Computed values

GaAlP2 in P-4m2, +0.5% biaxial strain in the (001) plane by GGA-PBE → lattice constant a 3.915 Å, lattice constant c 5.475 Å, density 3.140 g/cm³, mean distance to the nearest neighbour 2.386 Å, shortest distance from P to its first shell of neighbours 2.384 Å, longest distance from P to its first shell of neighbours 2.393 Å